Simulation summary

diamond (carbon), substitutional Sc atom (Sc_C), charge 0, spin 1/2, about Cs symmetry, nucleus: C with 4 C at 1.51 to 1.55 Å, 2.2 Å from the atom with the most spin, mean of 2 alike
functional: HSE
isotropic ¹³C hyperfine coupling a: 12.2 MHz
axial ¹³C hyperfine coupling b (A∥ = a + 2b): 2.24 MHz
net spin on the atom (in its Voronoi cell): 0.015 electrons
net s spin on the atom (in its PAW sphere): 0.002 electrons
net p spin on the atom (in its PAW sphere): 0.009 electrons